Simulation summary

When tetrakis(tert-butoxo)hafnium adsorbed on a full inhibitor layer of pyridine (bound by pyridine → C5H4N* + ½ H2; 4.7 per nm²) on clean (110) surface of tungsten (1.48 nm² supercell) is calculated with optB88-vdW//r2SCAN+rVV10 (remark: not checked against measurements), the molecular adsorption energy (negative if bound) is -1.24 eV. When Mo(CO)6 adsorbed on a full inhibitor layer of butanal (bound by butanal → C4H7O* + ½ H2; 5.9 per nm²) on clean (110) surface of molybdenum (1.54 nm² supercell) is calculated with r2SCAN+rVV10 (remark: not checked against measurements), the molecular adsorption energy (negative if bound) is -0.51 eV.